First-principles data

Crystal & Symmetry & Theory & Result \\
\hline
Ge1 La8 P3 Te4 & R-3m, #166 & r2SCAN+rVV10 & states at the Fermi level per eV per atom of its element (La 5d) 0.65; states at the Fermi level per eV per atom of its element (La 4f) 0.084; states at the Fermi level per eV per atom of its element (Ge 4s) 0.002; states at the Fermi level per eV per atom of its element (Ge 4p) 0.14; states at the Fermi level per eV per atom of its element (P 3p) 0.057; states at the Fermi level per eV per atom of its element (Te 5s) 0.002 \\
Au3 Ca2 Ga4 Ni1 & P-4m2, #115 & r2SCAN meta-GGA & states at the Fermi level per eV per atom of its element (Ca 3d) 0.36; states at the Fermi level per eV per atom of its element (Ni 3d) 0.68; states at the Fermi level per eV per atom of its element (Au 5d) 0.10; states at the Fermi level per eV per atom of its element (Ga 4s) 0.046; states at the Fermi level per eV per atom of its element (Ga 4p) 0.48 \\